DFT results

ωB97M-V//r2SCAN+rVV10 run on OH-terminated anatase TiO2(001) with 4.7 terminal OH groups per nm², reaction O-H* + Ti(OiPr)4 → O-Ti(OiPr)3* + iPrOH (first ligand exchange), slab model with a 1.28 nm² lateral cell (remark: r2SCAN+rVV10 missed its lab check on barriers; a barrierless path may exist; a lower path may exist) finished: activation barrier (from the adsorbed state) = 0.19 eV, transition-state energy (relative to the separated reactants) = -1.35 eV, reverse barrier (from the adsorbed products) = 0.12 eV, overall barrier (largest rise from any state to a later one, desorption included) = 0.97 eV